1. rhombohedral Zr8O13 (R-3): MACE-MPA-0 (machine-learned potential) volume per atom 14.6 A^3/atom
2. rhombohedral Zn4MgS5 (R3m), +1.5% (0001) biaxial strain: r2SCAN (remark: without LO-TO splitting) highest phonon wavenumber at q = 0 (without LO–TO splitting) 391 cm⁻¹
3. orthorhombic HgGeSe2 (Pmn2_1), +2.4% (001) biaxial strain: PBEsol (remark: doubtful) energy relative to the unstrained structure 4.768 meV/atom
4. L12 InPt3: MACE-MPA-0 (machine-learned potential) arithmetic mean of the Voigt and Reuss shear moduli 59.25 GPa, aggregate Young's modulus Y (VRH) 160.9 GPa, single-crystal elastic constant C11 243.3 GPa, single-crystal elastic constant C12 161.6 GPa, single-crystal elastic constant C44 75.99 GPa, νH 0.358
5. hexagonal SiGe (P6_3/mmc): revPBE electronic density of states near the Fermi level (within about 0.2 eV) 0.370 states/eV per atom
6. monoclinic MoPAs (Cm), uniaxially strained by +2.4% along [100], zero transverse strain: PBEsol electronic density of states near the Fermi level (within about 0.2 eV) 0.310 states/eV per atom, energy relative to the unstrained structure 9.705 meV/atom, applied uniaxial stress (σ > 0 for tension) 8.136 GPa
7. rhombohedral Nb2LiAgO6 (R3): PBE density 5.500 g/cc, mean nearest-neighbor separation 1.964 angstrom, lattice constant a 5.422 angstrom, unit-cell edge length c 14.11 angstrom, avg. NN distance at the Ag site (6 neighbors) 2.534 angstrom
8. orthorhombic Nb2Ta (Fmmm): PBE volume per atom 18.2 A^3/atom
9. LiLaHfTiO6 (F-43m), at 10 GPa: PBE volume per atom 12.1 A^3/atom
10. willemite-II Si3N4, +3% (001) biaxial strain: PBE energy relative to the unstrained structure 19.93 meV/atom, average in-plane stress (σxx + σyy)/2 (tensile > 0) 11.05 GPa
11. tetragonal YNaCs2Cl6 (P4/mmm), P4/mmm configuration, 33% heteroatomic pairs: r2SCAN ΔE relative to the Fm-3m configuration 76.92 meV/atom
12. InSe, two-dimensional (2D) nanosheet, biaxial strain ε∥ = +2%: HSE06@PBE computed Eg^dir 2.682 eV
13. monoclinic ZrMgO3 (Cm), ε_biax = -3.6% in the (001) plane, all other strains zero: PBE mh* (harmonic average over directions) 1.668 m₀, energy relative to the unstrained structure 37.92 meV/atom, average in-plane stress (σxx + σyy)/2 (tensile > 0) -13.97 GPa
14. Bi4S3Te3, two-dimensional (2D) nanosheet, biaxial strain ε∥ = +1.6%: GLLB-SC electron effective mass m* 0.16 m₀
15. Ga3AlSb4 (R3m), +2% uniaxial strain along [0001]: PET-OMat-S (machine-learned potential) energy relative to the unstrained structure 3.202 meV/atom, applied uniaxial stress (σ > 0 for tension) 1.677 GPa
16. α-SnS (Pnma), +0.5% uniaxial strain along [001]: revPBE electron effective mass m* 0.19 m₀ [observed: unstrained SnS (orthorhombic, Pnma): electron mass 0.45 m_e (density-of-states)]